alpha-spodumene (LiAlSi2O6) (temperature: 300 K) was studied in r2SCAN, where its median free path of the heat carriers equals 15 nm, its median heat-carrier speed equals 4.7 km/s and its median relaxation time τ of the heat carriers equals 2.7 ps.
Within r2SCAN+rVV10, cubic Sr3BiN (space group Pm-3m, cubic) (temperature: 300 K) is found to have a median free path of the heat carriers of 7.3 nm, a median heat-carrier speed of 1.9 km/s and a median relaxation time τ of the heat carriers of 4.8 ps.
orthorhombic ErSeI (space group Pmmn, orthorhombic) (temperature: 300 K) was studied in r2SCAN+rVV10, where its median free path of the heat carriers equals 16 nm, its median heat-carrier speed equals 1.5 km/s and its median relaxation time τ of the heat carriers equals 12 ps.
tetragonal La2MnZnAs2O2 (space group P-4m2, tetragonal) (temperature: 600 K) was studied in r2SCAN, where its median free path of the heat carriers equals 15 nm, its median heat-carrier speed equals 2.4 km/s and its median relaxation time τ of the heat carriers equals 6.8 ps.
trigonal Ti2V4O9 (space group P-3c1, trigonal) (temperature: 600 K) was studied in r2SCAN+U, where its median free path of the heat carriers equals 27 nm, its median heat-carrier speed equals 4.1 km/s and its median relaxation time τ of the heat carriers equals 6.0 ps.
Within r2SCAN, hexagonal BaGa2O4 (space group P63, hexagonal) (temperature: 300 K) is found to have a median free path of the heat carriers of 24 nm, a median heat-carrier speed of 2.2 km/s and a median relaxation time τ of the heat carriers of 10 ps.
Within r2SCAN+rVV10, monoclinic Ba2YSe3 (space group C2/m, monoclinic) (temperature: 600 K) is found to have a median free path of the heat carriers of 24 nm, a median heat-carrier speed of 2.0 km/s and a median relaxation time τ of the heat carriers of 8.7 ps.
Within r2SCAN, HfZr3O8 (space group P1) (at 300 K) is found to have a median free path of the heat carriers of 44 nm, a median heat-carrier speed of 3.4 km/s and a median relaxation time τ of the heat carriers of 11 ps.